a-InGaZnO₄ surface at a coverage of 6.9 OH/nm², band of the Si-Cl stretch of Cl bonded to Si (the lower in wavenumber of 2 such; one mode per cell) at the reacting site after the step O-Si(SiCl3)Cl2* + H2O → O-Si(SiCl3)Cl(OH)* + HCl (earlier: Si2Cl6 binds at O-H and loses Cl as HCl; SiCl3 = trichlorosilyl), 1.2 nm² cell
functional: r2SCAN+rVV10
remark: one small patch, and a learned potential made the glass; the product may have lower forms
average length of the stretching bonds: 2.110 Å
bond-projected interatomic force constant in Cartesian coordinates: 9.9 eV/Å²
fraction of the band's vibrational character from the assigned motion: 56 %